Calculated properties

crystal  space group  case  method  remark  result
bare Mo(110)  -  C atom (in C4H12NSi; bonded to 3 H and Si; C-Si 1.91 Å) of reacted SiMe3(NMe2) (split into C4H12NSi (on Mo) and CH3 (on Mo)), coverage 0.89 per nm²  r²SCAN on r²SCAN+rVV10 geometries  other products may be lower  ground-state Bader charge of C -0.74 e; Bader atomic charge q(C) in the core-hole final state, hole charge counted -1.39 e; Bader electrons gained by the adsorbate upon core-hole creation (overestimates the charge transfer) 0.64
4H-carborundum  P6<sub>3</sub>mc  (O<sub>i</sub>–As<sub>Si</sub>) defect complex, 4H polytype, charge +1, on the Si site with 4 C at 1.88 to 1.89 Å and the C site with 4 Si at 1.88 to 1.90 Å, atom: C with 1 O at 1.38 Å, 2 Si at 1.85 to 1.89 Å and 1 As at 1.89 Å, 1.4 Å from the defect  r2SCAN  -  ground-state Bader charge of C -1.00 e; Δq<sub>Bader</sub>(C) relative to the pristine bulk 1.73 e
amorphous Al<sub>2</sub>O<sub>3</sub> surface at a coverage of 7.2 OH per nm²  -  C atom (bonded to 3 H and N; one of 3 alike) of intact adsorbed NMe3, areal coverage of 0.90 per square nanometer  r²SCAN on r²SCAN+rVV10 geometries  one small patch, and a learned potential made the glass; the surface is metastable, as it has a lower form  ground-state Bader charge of C 0.24 e; Bader atomic charge q(C) in the core-hole final state, hole charge counted -0.79 e; Bader electrons gained by the adsorbate upon core-hole creation (overestimates the charge transfer) 0.09; initial-state ΔBE(C 1s) range across like atoms (max − min) 0.21 eV
CH<sub>3</sub>-terminated amorphous SiO<sub>2</sub> (4.1 Si-CH<sub>3</sub> nm⁻²)  -  C atom (in C4F5; bonded to 2 F and 2 C) of reacted hexafluorobutadiene (split into C5H3F5 (with CH3 from the slab, with no bond to the surface) and F (on Si)), areal coverage of 0.69 per square nanometer  r²SCAN on r²SCAN+rVV10 geometries  one small patch, and a learned potential made the glass; other products may be lower  ground-state Bader charge of C 1.28 e; Bader atomic charge q(C) in the core-hole final state, hole charge counted 0.23 e; Bader electrons gained by the adsorbate upon core-hole creation (overestimates the charge transfer) 0.17